Q: What does HISS + one-dimensional multiphonon theory with HSE06 coupling give for substitutional indium on the hafnium site paired with a hydrogen interstitial defect in monoclinic hafnium oxide [P2₁/c, No. 14] (overall spin moment 1 μB when the defect charge is -1, 0 μB when it is -2, metastable arrangement when it is -1) (remark: one charge is never the lowest (negative U); the pair isn't bound at some charges; such values missed their lab check badly, and real capture can be far faster)?
A: The direct multiphonon capture cross-section at 300 K (electron capture at charge -1) is 3.9e-19 cm².

Task: estimate the HISS + one-dimensional multiphonon theory with HSE06 coupling result for substitutional cadmium on the gallium site paired with substitutional cadmium on the gallium site in hexagonal gallium nitride (M_tot = 3 μ_B at q = +1, M_tot = 2 μ_B at q = 0) (remark: the spin is unsure; such values missed their lab check badly, and real capture can be far faster).
Answer: direct multiphonon capture cross-section at 300 K (hole capture at charge 0) 1.7e-14 cm²

Q: What does HSE06 + one-dimensional multiphonon theory give for a substitutional gold dopant paired with a substitutional tin dopant in silicon-I (M_tot = 1 μ_B at q = 0, M_tot = 0 μ_B at q = -1) (remark: such values missed their lab check badly, and real capture can be far faster)?
A: The direct multiphonon capture cross-section at 300 K (electron capture at charge 0) is 3.4e-17 cm², the direct multiphonon capture cross-section at 150 K (electron capture at charge 0) is 2.5e-18 cm², the direct multiphonon capture cross-section at 450 K (electron capture at charge 0) is 1.1e-16 cm², the direct multiphonon capture coefficient at 300 K (electron capture at charge 0) is 7.1e-10 cm³/s and the activation energy of the capture cross-section near 300 K (electron capture at charge 0) is 0.09 eV.

Task: estimate the DD-r2SCAN + one-dimensional multiphonon theory with HSE06 coupling result for interstitial Al in wurtzite AlN [P63mc] (net spin 1 μB at charge +2 and 0 μB at charge +1) (remark: one charge is never the lowest (negative U); other routes probably dominate; such values missed their lab check badly, and real capture can be far faster).
Answer: direct multiphonon capture cross-section at 300 K (electron capture at charge +2) 2.3e-17 cm²

Task: estimate the r2SCAN + one-dimensional multiphonon theory with HSE06 coupling result for substitutional aluminum on the silicon site paired with the nitrogen vacancy in β-silicon nitride [P6₃/m, No. 176] (3-coordinate N site, mean N–Si bond length 1.74 Å, spin-only moments 1 μB (charge -1) and 0 μB (charge -2)) (remark: the pair isn't bound at some charges; other routes probably dominate; such values missed their lab check badly, and real capture can be far faster).
Answer: direct multiphonon capture cross-section at 300 K (electron capture at charge -1) 2.6e-21 cm² and direct multiphonon capture cross-section at 300 K (hole capture at charge -2) 4e-24 cm²

Task: estimate the DD-r2SCAN + one-dimensional multiphonon theory with HSE06 coupling result for substitutional rhenium on the titanium site in rutile (titanium dioxide) (overall spin moment 1 μB when the defect charge is +2, 2 μB when it is +1, metastable arrangement when it is +1) (remark: depends on the cell's size; from an extrapolated curve; other routes probably dominate; depends on where the coupling is taken; such values missed their lab check badly, and real capture can be far faster).
Answer: direct multiphonon capture cross-section at 300 K (electron capture at charge +2) 5.9e-19 cm²